Simulation summary

substrate-free HfO2 film 5 cation layers thick, cut parallel to the (112) plane of the tetragonal P42/nmc crystal, indexed on a 3.6 × 3.6 × 5.2 Å cell, bare, held to its symmetry by LDA on r²SCAN+rVV10 geometries (remark: not checked against measurements; keeps its phase only while its symmetry is held) → surface energy (mean of both faces) 2.0 J m-2, energy measured from that of the bulk P21/c monoclinic structure 1020.5 meV per cation, absolute difference in E_vac between the top and bottom surfaces 0.00 eV
isolated slab with 8 metal-atom layers built from bulk P21/c ZrO2 in the (110) orientation, in-plane lattice relaxed, with areas as cut, bare by r²SCAN+rVV10 (remark: not checked against measurements) → surface energy (mean of both faces) 1.7 J m-2, energy measured from that of the bulk P21/c monoclinic structure 502.1 meV per cation, absolute difference in E_vac between the top and bottom surfaces 0.00 eV